- Mg2Ni3In (P63/mmc): r2SCAN E$_{form}$ -0.16 eV/atom
- CsRbAu$_{2}$S$_{4}$ (cesium rubidium gold sulfide) (No. 83): HSE06 E$_{form}$ -0.60 eV/atom
- HfLiAu3Hg (Cm): PBEsol E$_{form}$ -0.35 eV/atom
- CaTaNO2 (Pmc21, #26): LAK (remark: doubtful: it includes the strain energy of another functional's geometry) E$_{form}$ -2.70 eV/atom
- Ti$_{2}$Ni$_{3}$Si$_{4}$ (titanium nickel silicide) (No. 64): r2SCAN E$_{form}$ -0.71 eV/atom
- TiPtAuCu (I-4m2): PBEsol E$_{form}$ -0.51 eV/atom
- Ba$_{2}$SnBi$_{2}$ intermetallic (No. 127): LDA (remark: doubtful: it includes the strain energy of another functional's geometry) E$_{form}$ -0.73 eV/atom
- Ba2SrInGaSn2 (P1): PBEsol E$_{form}$ -0.62 eV/atom
- ZrSe$_{3}$ (zirconium selenide) (No. 11): PET-MAD-S 1.6 (machine-learned potential) (remark: doubtful: it includes the strain energy of another functional's geometry) E$_{form}$ -1.24 eV/atom
- Sc4FeTe (C2/c): HSE06 (remark: doubtful: it includes the strain energy of another functional's geometry) E$_{form}$ -0.33 eV/atom
- Cd$_{2}$HgTe$_{3}$ (cadmium mercury telluride) (No. 36): PET-OMAD-S (machine-learned potential) E$_{form}$ -0.29 eV/atom
- Bi6Se2S4Te3 (Cm): MACE-MPA-0+D3(BJ) (machine-learned potential) E$_{form}$ -0.40 eV/atom